{"formula": "Be2GeO4", "sg": "Pnma", "case": "pair: Be Ge", "xc": "PET-MAD, in a cluster expansion on structures that the potential relaxed and DFT didn't", "remark": "not scaled to DFT", "ordering energy by a learned potential's cluster expansion, scaled to DFT [meV per atom]": 155}